| formula | space group | theory | volume [A^3/atom] |
|---|---|---|---|
| monoclinic B4FeMn2Re | Pm | BEEF-vdW | 8.8 |
| cubic OSc3Zn | Pm-3m | AM05 | 16.1 |
| hexagonal AgNa3Te | P6_3/m | r²SCAN | 29.3 |
| tetragonal CaPtSn | P4/nmm | r²SCAN+rVV10 | 24.0 |